formula  space group  case  theory  result
Cu2In4Ni  I4/mmm  -  HSE06  near-Fermi-level density of states (DOS, window half-width ≈ 0.2 eV) 0.235 states/eV per atom
Sn2Ru  I4/mcm  (110) in-plane biaxial strain of -2%  PBEsol  near-Fermi-level density of states (DOS, window half-width ≈ 0.2 eV) 0.691 states/eV per atom; energy relative to the unstrained structure 13.40 meV per atom; average in-plane stress (tensile positive) -5.727 GPa
ZnSc2In  Pmmm  -  HSE12s  near-Fermi-level density of states (DOS, window half-width ≈ 0.2 eV) 0.503 states/eV per atom; average Fermi velocity 4.303 10⁵ m/s; GH 43.18 GPa; polycrystalline Young's modulus (Hill) 108.6 GPa; νH 0.258; aggregate compressional wave velocity VP 4.941 km s⁻¹
ordered Ta0.5Nb0.5  Fd-3m  -  HSEsol  near-Fermi-level density of states (DOS, window half-width ≈ 0.2 eV) 1.157 states/eV per atom; average Fermi velocity 6.719 10⁵ m/s